DFT results

formula; symmetry; functional; remark; result
C20H22N2O10S2Zn; No. 12; r²SCAN+rVV10 shifted to the HSE06 gap; -; "E_onset (direct absorption, α = 1/μm) 3.76 eV; computed E_onset − E_g 0.13 eV; E_onset (direct absorption, α = 10/μm) 3.96 eV; linear absorption coefficient (direct transitions, 589 nm) 0.00 per μm; ideal solar cell efficiency for a 0.5 μm thick absorber with direct absorption only 0.3 %"
F6 Ni1 Pt1; No. 148; r²SCAN+U; -; "elastic constant C11 79.2 GPa; elastic constant C12 14.0 GPa; elastic constant C13 44.0 GPa; elastic constant C33 102 GPa; elastic constant C44 51.6 GPa; elastic constant C14 -22.4 GPa"
C17H12N6O3S2; C2/c; r²SCAN+rVV10; -; "number of electrons in occupied 2p states per N atom 3.4; centre of gravity of the occupied N 2p states with respect to the top of the valence band -3.70 eV; number of electrons in occupied 3p states per S atom 3.8; centre of gravity of the occupied S 3p states with respect to the top of the valence band -3.23 eV"
Al1 Co3 Hf2; No. 194; r²SCAN; -; "hafnium 5d density of states at the Fermi energy per eV per hafnium atom 0.61; cobalt 3d density of states at the Fermi energy per eV per cobalt atom 0.88; aluminum 3p density of states at the Fermi energy per eV per aluminum atom 0.47"
La2 Mn1 N4; No. 62; r²SCAN; -; "plasma energy 1.12 eV; rms Fermi velocity ⟨v_F²⟩^(1/2) 1.62 ×10⁵ m/s; ρλ 67.0 ×10⁻¹⁶ Ω m²; plasma frequency along the direction where it is lowest 1.01 eV; max. plasma freq. 1.24 eV; product of resistivity and electron mean free path along the most favourable axis 56.4 ×10⁻¹⁶ Ω m²"
Ti4InPN2; P-6m2; r²SCAN; -; bulk elastic modulus 171 GPa
BaCuInS3; Cmcm; HSE06; -; "computed minimum direct energy gap 1.44 eV; computed fundamental gap including spin–orbit effects 1.44 eV"
As2 In1 La1 O8; No. 82; r²SCAN; -; VB1–VB2 splitting 0.00 eV
Ga2 Nb6 Ni1; No. 189; r²SCAN; -; (ρλ)_max (worst transport axis) 32.4 ×10⁻¹⁶ Ω m²
Al12 Ga3 Zn1; No. 123; r²SCAN; -; "plasma energy 10.79 eV; rms Fermi velocity ⟨v_F²⟩^(1/2) 14.0 ×10⁵ m/s; ρλ 6.24 ×10⁻¹⁶ Ω m²; plasma frequency along the direction where it is lowest 10.52 eV; max. plasma freq. 10.92 eV; product of resistivity and electron mean free path along the most favourable axis 6.06 ×10⁻¹⁶ Ω m²"
Al1 F5 Pb1; No. 87; HSE06; -; computed energy band gap 6.8 eV
Nd2 Pr1 Rb3 S6; No. 12; r²SCAN+rVV10; -; "number of electrons in occupied 4p states per Rb atom 6.0; centre of gravity of the occupied Rb 4p states with respect to the top of the valence band -9.91 eV; number of electrons in occupied 5d states per Pr atom 1.8; number of electrons in occupied 5d states per Nd atom 1.8; number of electrons in occupied 3p states per S atom 4.9; centre of gravity of the occupied S 3p states with respect to the top of the valence band -1.19 eV"
Cu1 O1 S1 Y1; No. 59; r²SCAN; -; "mean Y Bader volume 13.7 Å^3; mean Cu Bader volume 13.4 Å^3; mean O Bader volume 15.7 Å^3; mean S Bader volume 25.8 Å^3"
As1 N1 Ti3; No. 63; r²SCAN; metallic, and in good metals electrons carry most of the heat; "κ_e (Wiedemann–Franz, 300 K) 16 W m⁻¹ K⁻¹; B/G ratio 1.78; longitudinal sound velocity v_L 7.46 km/s; transverse elastic wave velocity v_t 4.23 km/s; average sound velocity 4.70 km/s; T_D 591 K; minimum lattice thermal conductivity 1.6 W m⁻¹ K⁻¹"
Ca1 Rh4 Zn8; No. 139; r²SCAN; -; "hyperbolic spectral bandwidth Δ(ħω) 0.00 eV; mean imaginary dielectric constant ε₂ due to interband transitions at wavelengths of 800 to 2500 nm 23"
potassium tricyanomethanide (KC4N3); No. 2; r²SCAN; -; "elastic constant C24 0.5 GPa; elastic constant C25 -0.7 GPa; elastic constant C26 -0.5 GPa; elastic constant C34 0.4 GPa; elastic constant C35 -2.9 GPa; elastic constant C36 0.7 GPa"